Simulation summary

Sr3In2GeSi (Imm2, #44) by r²SCAN → T_vis of a 10 nm film 27 %, energy width ΔE of the hyperbolic window 0.31 eV, mean interband ε″ (800–2500 nm) 9.8